Calculated properties

According to r²SCAN, orthorhombic magnesium palladium copper germanide (Mg2PdCuGe2) in Ibam, no. 72 has a per-atom electron population of the occupied Ge(4p) states of 3.7 and a mean energy of the filled germanium 4p states measured from the Fermi level of -2.98 eV.
At the r²SCAN level, tetragonal zirconium aluminum silicide (ZrAl2Si) in I4/mmm, no. 139 shows an absorption cross section per particle volume (C_abs/V) for a small sphere immersed in water, 400 to 700 nm of 8.3 μm²/μm³ and an absorption cross section per particle volume (C_abs/V) for a small sphere immersed in water, 700 to 1350 nm of 4.5 μm²/μm³.
At the HSE level, triclinic Ca3Mn5O24Sr5Ti3 in P1, no. 1 shows a maximum absolute local magnetic moment on Mn (atomic-sphere integration) of 2.57 μ_B.
At the r2SCAN+rVV10 level, monoclinic AgKSSeTeZr in P2_1/m, no. 11 shows a band center ε_3p − E_VBM of occupied S states of -3.31 eV.
According to r2SCAN shifted to the HSE06 gap, monoclinic cesium potassium zinc oxide (Cs2K4Zn2O5) in C2/m, no. 12 has a direct optical absorption onset E_onset at 1 μm⁻¹ of 3.21 eV, a theoretical absorption threshold measured from the band-gap energy of 0.06 eV, a direct optical absorption onset E_onset at 10 μm⁻¹ of 4.77 eV, a direct optical absorption coefficient α at λ = 589 nm of 0.00 per μm and an ideal PCE at 0.5 μm absorber thickness (direct transitions only) of 2.6 %.
At the r²SCAN level, tetragonal intermetallic Ti4RuCu in P4/mmm, no. 123 shows an absorption cross section per particle volume (C_abs/V) for a small sphere immersed in water, 400 to 700 nm of 12 μm²/μm³ and an absorption cross section per particle volume (C_abs/V) for a small sphere immersed in water, 700 to 1350 nm of 4.2 μm²/μm³.
At the r2SCAN+rVV10 level, orthorhombic barium calcium indium telluride (Ba2CaInTe5) in Cmc2_1, no. 36 shows an average volume per atom of 36.3 Å^3/atom.
At the r²SCAN level, cubic intermetallic Hf2CrIr in Fm-3m, no. 225 shows an imaginary part of the dielectric constant due to interband transitions at 0.5 eV of 41, an imaginary part of the dielectric constant due to interband transitions at 0.75 eV of 33, an imaginary part of the dielectric constant due to interband transitions at 1 eV of 27, an imaginary part of the dielectric constant due to interband transitions at 1.25 eV of 24, an imaginary part of the dielectric constant due to interband transitions at 1.5 eV of 22 and an imaginary part of the dielectric constant due to interband transitions at 2 eV of 22.